DFT results

[DFT (r2SCAN)] Y5Rh3 in P4/ncc: electrons per atom (filled shells, Y 4d) = 1.9, band centre from the Fermi level (filled shells, Y 4d) = -2.14 eV, electrons per atom (filled shells, Rh 4d) = 8.5, band centre from the Fermi level (filled shells, Rh 4d) = -2.60 eV
[DFT (r2SCAN)] orthorhombic Ca₂Zn₃In in Fmmm, No. 69: electrons per atom (filled shells, Zn 3d) = 10, band centre from the Fermi level (filled shells, Zn 3d) = -7.23 eV, electrons per atom (filled shells, In 5s) = 1.6, band centre from the Fermi level (filled shells, In 5s) = -5.53 eV, electrons per atom (filled shells, In 5p) = 3.5, band centre from the Fermi level (filled shells, In 5p) = -1.80 eV
[r2SCAN+rVV10] monoclinic Ta₇Se₁₂ in C2/m, No. 12: electrons per atom (filled shells, Ta 5d) = 4.0, band centre from the Fermi level (filled shells, Ta 5d) = -2.89 eV, electrons per atom (filled shells, Se 4p) = 4.3, band centre from the Fermi level (filled shells, Se 4p) = -3.67 eV
[DFT (r2SCAN)] Hf3Zn2Al3 in Cmcm: electrons per atom (filled shells, Hf 5d) = 3.3, band centre from the Fermi level (filled shells, Hf 5d) = -1.80 eV, electrons per atom (filled shells, Zn 3d) = 9.9, band centre from the Fermi level (filled shells, Zn 3d) = -7.66 eV, electrons per atom (filled shells, Al 3p) = 2.7, band centre from the Fermi level (filled shells, Al 3p) = -2.92 eV
[DFT (r2SCAN)] rhombohedral FeCo₃Sb₁₂ in R-3, No. 148: electrons per atom (filled shells, Fe 3d) = 7.0, band centre from the Fermi level (filled shells, Fe 3d) = -1.89 eV, electrons per atom (filled shells, Co 3d) = 8.0, band centre from the Fermi level (filled shells, Co 3d) = -1.72 eV, electrons per atom (filled shells, Sb 5s) = 1.7, band centre from the Fermi level (filled shells, Sb 5s) = -9.29 eV
[DFT (r2SCAN)] orthorhombic Ni₅Si₂P₃ in Pbca, No. 61: electrons per atom (filled shells, Ni 3d) = 8.8, band centre from the Fermi level (filled shells, Ni 3d) = -2.85 eV, electrons per atom (filled shells, Si 3p) = 2.9, band centre from the Fermi level (filled shells, Si 3p) = -4.51 eV, electrons per atom (filled shells, P 3p) = 3.6, band centre from the Fermi level (filled shells, P 3p) = -4.88 eV
[DFT (r2SCAN)] Ag5Au12Al2 in Immm: electrons per atom (filled shells, Ag 4d) = 9.9, band centre from the Fermi level (filled shells, Ag 4d) = -4.68 eV, electrons per atom (filled shells, Au 5d) = 9.7, band centre from the Fermi level (filled shells, Au 5d) = -4.57 eV, electrons per atom (filled shells, Al 3p) = 2.5, band centre from the Fermi level (filled shells, Al 3p) = -4.38 eV
[r2SCAN+U] MnRhGeO6 in P42nm: electrons per atom (filled shells, Mn 3d) = 4.8, band centre from the valence band top (filled shells, Mn 3d) = -5.00 eV, electrons per atom (filled shells, Rh 4d) = 6.9, band centre from the valence band top (filled shells, Rh 4d) = -3.61 eV, electrons per atom (filled shells, Ge 4s) = 0.6, band centre from the valence band top (filled shells, Ge 4s) = -8.87 eV